First-principles data

low-density amorphous InGaZnO4 (4.75 g/cm³), Zn atom (bonded to 4 O; 3.86 Å from the defect) at an O vacancy holding one H (charge -1; as H on metal; the missing O was bonded to 2 In and 1 Zn; nearest metals Zn at 1.8 Å, In at 2.3 Å, In at 2.3 Å, Ga at 3.2 Å and Ga at 3.7 Å) by HSE06 on r2SCAN geometries (remark: such values missed their lab check; a learned potential made the glass; metals trap two of the electrons, and in HSE06 such forms are almost never as stable as charge +1) → ⁶⁷Zn NMR quadrupolar coupling parameter C_Q -19.9 MHz
amorphous In-Ga-Zn oxide (In:Ga:Zn = 1:1:4), Zn atom (bonded to 4 O; 3.29 Å from the defect) at an O vacancy holding one H (charge -1; as H on metal; the missing O was bonded to 1 In, 1 Ga and 2 Zn; nearest metals Zn at 1.6 Å, In at 1.6 Å, Zn at 2.1 Å, Zn at 2.4 Å and Ga at 2.9 Å) by HSE06 on r2SCAN geometries (remark: such values missed their lab check; a learned potential made the glass; it may ionize in a larger cell; metals trap two of the electrons, and in HSE06 such forms are almost never as stable as charge +1) → ⁶⁷Zn NMR quadrupolar coupling parameter C_Q 13.4 MHz
amorphous In-Ga-Zn oxide (In:Ga:Zn = 2:2:1), Zn atom (bonded to 4 O at 1.93 to 2.08 Å), defect-free, quenched sample 7 by r2SCAN with semicore states (remark: such values missed their lab check; a learned potential made the glass) → ⁶⁷Zn NMR quadrupolar coupling parameter C_Q 16.5 MHz
amorphous InZnO_x (In/Zn = 1/1), Zn atom (bonded to 3 O; to 4 O without the defect; 1.59 Å from the defect) at an O vacancy (charge 0; the missing O was bonded to 2 In and 2 Zn; nearest metals Zn at 1.6 Å, In at 2.0 Å, Zn at 2.1 Å, In at 2.3 Å and Zn at 3.4 Å) by r²SCAN (remark: such values missed their lab check; a learned potential made the glass; it may ionize in a larger cell) → ⁶⁷Zn NMR quadrupolar coupling parameter C_Q 19.4 MHz, EFG asymmetry parameter η 0.21
amorphous Ga-Zn oxide (Ga:Zn = 1:2), Zn atom (bonded to 4 O at 1.89 to 2.14 Å), defect-free, quenched sample 1 by HSE06 on r2SCAN geometries (remark: such values missed their lab check; a learned potential made the glass) → ⁶⁷Zn NMR quadrupolar coupling parameter C_Q 26.3 MHz
amorphous oxide with a metal composition of In:Ga:Zn = 2:1:1, Zn atom (bonded to 4 O; 2.76 Å from the defect) at an O vacancy (charge +2; the missing O was bonded to 1 In, 1 Ga and 2 Zn; nearest metals Zn at 1.9 Å, In at 2.4 Å, Zn at 2.8 Å, Ga at 2.8 Å and Ga at 3.6 Å) by HSE06 on r2SCAN geometries (remark: such values missed their lab check; a learned potential made the glass; includes a lasting rearrangement of the glass) → ⁶⁷Zn NMR quadrupolar coupling parameter C_Q 27.1 MHz
amorphous oxide with a metal composition of In:Ga:Zn = 1:3:6, Zn atom (bonded to 4 O at 1.93 to 2.02 Å), defect-free, quenched sample 4 by r²SCAN (remark: such values missed their lab check; a learned potential made the glass) → ⁶⁷Zn NMR quadrupolar coupling parameter C_Q 19.9 MHz, EFG asymmetry parameter η 0.74
amorphous InZnO_x (In/Zn = 2/1), Zn atom (bonded to 4 O; 2.98 Å from the defect) at an O vacancy holding two H (charge +2; as one H on metal and a hydroxyl; the missing O was bonded to 4 In; nearest metals In at 2.1 Å, In at 2.2 Å, In at 2.7 Å, In at 3.1 Å and In at 3.5 Å) by LAK on r2SCAN geometries (remark: such values missed their lab check; a learned potential made the glass) → ⁶⁷Zn NMR quadrupolar coupling parameter C_Q 21.8 MHz